a-As$_{2}$Se$_{3}$, reaction As-Se + H2O → As-OH + H-Se of one molecule with one As-Se bond, at the TS for cleavage of one typical As–Se bond (length 2.43 Å, As–Se–As angle 98°, As center bound to 3 Se, departing Se to 2 As); r2SCAN+rVV10 (remark: a learned potential made the glass); Bader charge of the attacked As: 0.92 e; Bader charge of the leaving Se: -0.51 e; Bader charge of the molecule's O: -1.22 e; Bader charge of the transferred H: 0.39 e